Within DFT (r2SCAN), CaZn3Cu2 (space group P6/mmm) is found to have a near-Fermi-level density of states (DOS, window half-width ≈ 0.4 eV) of 0.414 states/eV per atom.
Within DFT (PBEsol), a neutral Hf-site vacancy (next to 3 C and 3 N) in ordered Hf1.5Ti1.5CN2 (space group Cm) (36-atom simulation cell) is found to have a near-Fermi-level density of states (DOS, window half-width ≈ 0.4 eV) of 0.242 states/eV per atom.
ω-zirconium was studied in DFT (PBE), where its near-Fermi-level density of states (DOS, window half-width ≈ 0.4 eV) equals 1.036 states/eV per atom.
Within DFT-LDA, P substituting for N in Ti2CN (space group R-3m) (25% P) is found to have a near-Fermi-level density of states (DOS, window half-width ≈ 0.4 eV) of 0.354 states/eV per atom.
Within vdW-DF-C09, substitutional Co on the Si site (site 1 of 3) in ordered Sn0.25Si0.25Ge0.5 (space group Pm) (1/6 substitution) is found to have a near-Fermi-level density of states (DOS, window half-width ≈ 0.4 eV) of 0.254 states/eV per atom.
Within DFT-LDA, Ga4Sb3As (space group P-43m) is found to have a near-Fermi-level density of states (DOS, window half-width ≈ 0.4 eV) of 0.052 states/eV per atom.
Within DFT-LDA, NbWSn2S8 (space group Cm) is found to have a near-Fermi-level density of states (DOS, window half-width ≈ 0.4 eV) of 0.386 states/eV per atom.
Within DFT-LDA, LaGa2 (space group P6/mmm) is found to have a near-Fermi-level density of states (DOS, window half-width ≈ 0.4 eV) of 0.542 states/eV per atom.
ordered ZrAs1.5P0.5 (space group Pm) was studied in DFT (r2SCAN), where its near-Fermi-level density of states (DOS, window half-width ≈ 0.4 eV) equals 0.159 states/eV per atom.
ZrWSe2Te2 (space group P3m1) was studied in DFT (PBE), where its near-Fermi-level density of states (DOS, window half-width ≈ 0.4 eV) equals 0.438 states/eV per atom.
Cl substituting for S (next to 3 W) in TaWS4 (space group P-6m2) (1 in 16) was studied in PBE+D3(BJ), where its near-Fermi-level density of states (DOS, window half-width ≈ 0.4 eV) equals 0.378 states/eV per atom.
Within DFT (r2SCAN), a neutral Se vacancy (site 2 of 2) in Pt3Se2Te4 (space group Cm) (27-atom cell) is found to have a near-Fermi-level density of states (DOS, window half-width ≈ 0.4 eV) of 0.303 states/eV per atom.
Within DFT (PBE), Hf2NbTi3C6 (space group C2/m) is found to have a near-Fermi-level density of states (DOS, window half-width ≈ 0.4 eV) of 0.213 states/eV per atom.
Si4GeC3 (space group P-43m) was studied in PBEsol+D3(BJ) (remark: doubtful), where its near-Fermi-level density of states (DOS, window half-width ≈ 0.4 eV) equals 0.112 states/eV per atom.
Within DFT (PBE), SbAs3 (space group R-3m) (remark: doubtful) is found to have a near-Fermi-level density of states (DOS, window half-width ≈ 0.4 eV) of 0.182 states/eV per atom.
A neutral interstitial B atom in SrLaFe2O6 (space group R32) (40-atom simulation cell) was studied in DFT (PBEsol), where its near-Fermi-level density of states (DOS, window half-width ≈ 0.4 eV) equals 0.393 states/eV per atom, its spin polarization near the Fermi level equals -54.39 % and its largest single-site spin moment (m_max) equals 2.873 μ_B.
A neutral Nb-site vacancy in TaNbCN (space group P3m1) (36-atom simulation cell) was studied in DFT (r2SCAN), where its near-Fermi-level density of states (DOS, window half-width ≈ 0.4 eV) equals 0.460 states/eV per atom.
Within DFT (PBE), ordered Zr0.5Ti0.5Si (space group Pmn2_1) is found to have a near-Fermi-level density of states (DOS, window half-width ≈ 0.4 eV) of 0.369 states/eV per atom.
Within WC, AuCuSn2 (space group R3) is found to have a near-Fermi-level density of states (DOS, window half-width ≈ 0.4 eV) of 0.350 states/eV per atom.
CoPtSi2 (space group Pmc21) was studied in PW91, where its near-Fermi-level density of states (DOS, window half-width ≈ 0.4 eV) equals 0.262 states/eV per atom.
Within WC, a neutral native N interstitial in rock-salt hafnium(III) nitride (space group Fm-3m) (32-atom simulation cell) (remark: doubtful: the differences between the cells may be largely numerical noise or rounding) is found to have a near-Fermi-level density of states (DOS, window half-width ≈ 0.4 eV) of 0.285 states/eV per atom.
Within DFT (PBE), Ag6SnSb (space group Pmm2) is found to have a near-Fermi-level density of states (DOS, window half-width ≈ 0.4 eV) of 0.272 states/eV per atom.
Fe3Co2Ni (space group P4/mmm) was studied in AM05, where its near-Fermi-level density of states (DOS, window half-width ≈ 0.4 eV) equals 1.066 states/eV per atom, its spin polarization near the Fermi level equals -70.66 % and its largest single-site spin moment (m_max) equals 2.744 μ_B.
Within DFT (PBEsol), a neutral Hf-site vacancy in ordered Hf0.25Zr0.25Ti0.5N (space group R-3m) (32-atom simulation cell) is found to have a near-Fermi-level density of states (DOS, window half-width ≈ 0.4 eV) of 0.357 states/eV per atom.